DFT results

When monoclinic InGaNAs (Pm, no. 6) is calculated with PBE+D4, the theoretical E_gap is 0.00 eV.
We ran DFT (PBEsol) on orthorhombic NiWMo₂ (Cmm2, no. 35) (under uniaxial strain of -1.6% in the [100] direction) and found that its theoretical E_gap is 0.00 eV.
When hexagonal MgY₂C₂ (P6̄m2, no. 187) (keeping the MgSc₂C₂ lattice) is calculated with DFT (PBE), the theoretical E_gap is 0.00 eV.
When monoclinic TiSi₃O₈ (C2/m, no. 12) is calculated with hybrid DFT (HSE06), the theoretical E_gap is 3.51 eV.